DFT results

1. LuScAs2 [R-3m]: GGA-PBEsol electron-phonon resistivity at 300 K along the direction of highest conductivity 15.05 micro-ohm cm, maximum-to-minimum directional resistivity ratio 1.02, ρ_ph(77 K) from Ziman's resistivity formula 1.80 micro-ohm cm, phonon-limited temperature coefficient of resistivity α (300 K) 0.38 % per K, τ_Drude(300 K) 34.6 fs, unscreened plasma energy ħω_p calculated with the PBEsol functional 3.05 eV
2. Li3Pd2Ag [No. 164]: r²SCAN electron-phonon resistivity at 300 K along the direction of highest conductivity 2.79 micro-ohm cm, maximum-to-minimum directional resistivity ratio 7.61, Ziman resistivity ρ_e-ph at T = 77 K (r²SCAN) 0.65 micro-ohm cm, r2SCAN phonon-limited TCR at 300 K 0.371 % per K, Drude relaxation time at 300 K (r2SCAN) 29.2 fs, intraband plasma energy at the r2SCAN level 6.54 eV
3. ScIr3B [No. 221]: GGA-PBEsol electron-phonon resistivity at 300 K along the direction of highest conductivity 25.17 micro-ohm cm, maximum-to-minimum directional resistivity ratio 1.00, electrical resistivity of a square nanowire 8 nm wide at 300 K 43.8 micro-ohm cm
4. NaRu2P2 [No. 139]: GGA-PBEsol electron-phonon resistivity at 300 K along the direction of highest conductivity 26.49 micro-ohm cm, maximum-to-minimum directional resistivity ratio 1.39, ρ_ph(77 K) from Ziman's resistivity formula 3.94 micro-ohm cm, phonon-limited temperature coefficient of resistivity α (300 K) 0.39 % per K, τ_Drude(300 K) 10.7 fs, unscreened plasma energy ħω_p calculated with the PBEsol functional 3.96 eV
5. LuIn2 [No. 191]: GGA-PBEsol electron-phonon resistivity at 300 K along the direction of highest conductivity 21.11 micro-ohm cm, maximum-to-minimum directional resistivity ratio 1.29, ρ_ph(77 K) from Ziman's resistivity formula 5.52 micro-ohm cm, phonon-limited temperature coefficient of resistivity α (300 K) 0.34 % per K, τ_Drude(300 K) 8.1 fs, unscreened plasma energy ħω_p calculated with the PBEsol functional 4.92 eV
6. YPt2In [P63/mmc]: GGA-PBEsol electron-phonon resistivity at 300 K along the direction of highest conductivity 19.73 micro-ohm cm, maximum-to-minimum directional resistivity ratio 1.39, ρ_ph(77 K) from Ziman's resistivity formula 4.32 micro-ohm cm, phonon-limited temperature coefficient of resistivity α (300 K) 0.35 % per K, τ_Drude(300 K) 10.0 fs, unscreened plasma energy ħω_p calculated with the PBEsol functional 4.73 eV
7. OsRhAl2 [No. 225]: GGA-PBEsol electron-phonon resistivity at 300 K along the direction of highest conductivity 2.77 micro-ohm cm, maximum-to-minimum directional resistivity ratio 1.00, ρ_ph(77 K) from Ziman's resistivity formula 0.35 micro-ohm cm, phonon-limited temperature coefficient of resistivity α (300 K) 0.39 % per K, τ_Drude(300 K) 38.8 fs, unscreened plasma energy ħω_p calculated with the PBEsol functional 6.74 eV
8. BaIr2P2 [No. 139]: GGA-PBEsol electron-phonon resistivity at 300 K along the direction of highest conductivity 34.57 micro-ohm cm, maximum-to-minimum directional resistivity ratio 1.05, electrical resistivity of a square nanowire 8 nm wide at 300 K 48.5 micro-ohm cm
9. ThAu2 [P6/mmm]: GGA-PBEsol electron-phonon resistivity at 300 K along the direction of highest conductivity 15.81 micro-ohm cm, maximum-to-minimum directional resistivity ratio 1.28, ρ_ph(77 K) from Ziman's resistivity formula 4.06 micro-ohm cm, phonon-limited temperature coefficient of resistivity α (300 K) 0.34 % per K, τ_Drude(300 K) 12.2 fs, unscreened plasma energy ħω_p calculated with the PBEsol functional 4.67 eV
10. Ba2Hg [No. 139]: r²SCAN electron-phonon resistivity at 300 K along the direction of highest conductivity 36.97 micro-ohm cm, maximum-to-minimum directional resistivity ratio 1.22, Ziman resistivity ρ_e-ph at T = 77 K (r²SCAN) 9.31 micro-ohm cm, r2SCAN phonon-limited TCR at 300 K 0.34 % per K, Drude relaxation time at 300 K (r2SCAN) 9.8 fs, intraband plasma energy at the r2SCAN level 3.56 eV
11. CaNi2Si2 [I4/mmm]: GGA-PBEsol electron-phonon resistivity at 300 K along the direction of highest conductivity 11.74 micro-ohm cm, maximum-to-minimum directional resistivity ratio 1.11, ρ_ph(77 K) from Ziman's resistivity formula 1.69 micro-ohm cm, phonon-limited temperature coefficient of resistivity α (300 K) 0.381 % per K, τ_Drude(300 K) 13.2 fs, unscreened plasma energy ħω_p calculated with the PBEsol functional 5.42 eV
12. Sr3Rh4Sn4 [No. 217]: GGA-PBEsol electron-phonon resistivity at 300 K along the direction of highest conductivity 68.87 micro-ohm cm, maximum-to-minimum directional resistivity ratio 1.00, ρ_ph(77 K) from Ziman's resistivity formula 13.17 micro-ohm cm, phonon-limited temperature coefficient of resistivity α (300 K) 0.35 % per K, τ_Drude(300 K) 13.9 fs, unscreened plasma energy ħω_p calculated with the PBEsol functional 2.26 eV
13. LuRh3C [Pm-3m]: GGA-PBEsol electron-phonon resistivity at 300 K along the direction of highest conductivity 29.58 micro-ohm cm, maximum-to-minimum directional resistivity ratio 1.00, electrical resistivity of a square nanowire 8 nm wide at 300 K 233.0 micro-ohm cm
14. Na4AlGe [P4/nmm]: r²SCAN electron-phonon resistivity at 300 K along the direction of highest conductivity 8.63 micro-ohm cm, maximum-to-minimum directional resistivity ratio 21.24, Ziman resistivity ρ_e-ph at T = 77 K (r²SCAN) 2.53 micro-ohm cm, r2SCAN phonon-limited TCR at 300 K 0.348 % per K, Drude relaxation time at 300 K (r2SCAN) 32.7 fs, intraband plasma energy at the r2SCAN level 3.44 eV
15. HfCuSiAs [P4/nmm]: r²SCAN electron-phonon resistivity at 300 K along the direction of highest conductivity 12.17 micro-ohm cm, maximum-to-minimum directional resistivity ratio 4.20, Ziman resistivity ρ_e-ph at T = 77 K (r²SCAN) 1.74 micro-ohm cm, r2SCAN phonon-limited TCR at 300 K 0.399 % per K, Drude relaxation time at 300 K (r2SCAN) 23.7 fs, intraband plasma energy at the r2SCAN level 3.55 eV
16. shandite Ni3Sn2S2: GGA-PBEsol electron-phonon resistivity at 300 K along the direction of highest conductivity 33.94 micro-ohm cm, maximum-to-minimum directional resistivity ratio 2.29, ρ_ph(77 K) from Ziman's resistivity formula 7.07 micro-ohm cm, phonon-limited temperature coefficient of resistivity α (300 K) 0.364 % per K, τ_Drude(300 K) 11.8 fs, unscreened plasma energy ħω_p calculated with the PBEsol functional 3.16 eV
17. BaPd2Sn [No. 194]: GGA-PBEsol electron-phonon resistivity at 300 K along the direction of highest conductivity 11.26 micro-ohm cm, maximum-to-minimum directional resistivity ratio 13.28, ρ_ph(77 K) from Ziman's resistivity formula 3.53 micro-ohm cm, phonon-limited temperature coefficient of resistivity α (300 K) 0.34 % per K, τ_Drude(300 K) 10.2 fs, unscreened plasma energy ħω_p calculated with the PBEsol functional 5.44 eV
18. Ir2AlGe2 [No. 164]: GGA-PBEsol electron-phonon resistivity at 300 K along the direction of highest conductivity 13.54 micro-ohm cm, maximum-to-minimum directional resistivity ratio 1.80, ρ_ph(77 K) from Ziman's resistivity formula 2.76 micro-ohm cm, phonon-limited temperature coefficient of resistivity α (300 K) 0.36 % per K, τ_Drude(300 K) 15.2 fs, unscreened plasma energy ħω_p calculated with the PBEsol functional 4.50 eV
19. La2Ga2I [No. 194]: r²SCAN electron-phonon resistivity at 300 K along the direction of highest conductivity 39.68 micro-ohm cm, maximum-to-minimum directional resistivity ratio 6.40, Ziman resistivity ρ_e-ph at T = 77 K (r²SCAN) 11.47 micro-ohm cm, r2SCAN phonon-limited TCR at 300 K 0.34 % per K, Drude relaxation time at 300 K (r2SCAN) 11.4 fs, intraband plasma energy at the r2SCAN level 2.78 eV
20. YRuAsO [No. 129]: GGA-PBEsol electron-phonon resistivity at 300 K along the direction of highest conductivity 18.91 micro-ohm cm, maximum-to-minimum directional resistivity ratio 56.88, ρ_ph(77 K) from Ziman's resistivity formula 4.64 micro-ohm cm, phonon-limited temperature coefficient of resistivity α (300 K) 0.36 % per K, τ_Drude(300 K) 22.3 fs, unscreened plasma energy ħω_p calculated with the PBEsol functional 2.79 eV
21. PaIr3 [No. 221]: GGA-PBEsol electron-phonon resistivity at 300 K along the direction of highest conductivity 5.86 micro-ohm cm, maximum-to-minimum directional resistivity ratio 1.00, ρ_ph(77 K) from Ziman's resistivity formula 1.00 micro-ohm cm, phonon-limited temperature coefficient of resistivity α (300 K) 0.35 % per K, τ_Drude(300 K) 24.8 fs, unscreened plasma energy ħω_p calculated with the PBEsol functional 5.80 eV
22. Hf4Sn3B4 [No. 160]: r²SCAN electron-phonon resistivity at 300 K along the direction of highest conductivity 7.85 micro-ohm cm, maximum-to-minimum directional resistivity ratio 6.24, Ziman resistivity ρ_e-ph at T = 77 K (r²SCAN) 1.78 micro-ohm cm, r2SCAN phonon-limited TCR at 300 K 0.381 % per K, Drude relaxation time at 300 K (r2SCAN) 20.3 fs, intraband plasma energy at the r2SCAN level 4.70 eV
23. Mg2Pt5Zn3 [No. 65]: r²SCAN electron-phonon resistivity at 300 K along the direction of highest conductivity 3.04 micro-ohm cm, maximum-to-minimum directional resistivity ratio 1.65, Ziman resistivity ρ_e-ph at T = 77 K (r²SCAN) 0.77 micro-ohm cm, r2SCAN phonon-limited TCR at 300 K 0.353 % per K, Drude relaxation time at 300 K (r2SCAN) 26.1 fs, intraband plasma energy at the r2SCAN level 6.76 eV
24. FeB-type zirconium monogermanide: GGA-PBEsol electron-phonon resistivity at 300 K along the direction of highest conductivity 22.21 micro-ohm cm, maximum-to-minimum directional resistivity ratio 1.13, ρ_ph(77 K) from Ziman's resistivity formula 3.20 micro-ohm cm, phonon-limited temperature coefficient of resistivity α (300 K) 0.37 % per K, τ_Drude(300 K) 35.6 fs, unscreened plasma energy ħω_p calculated with the PBEsol functional 2.39 eV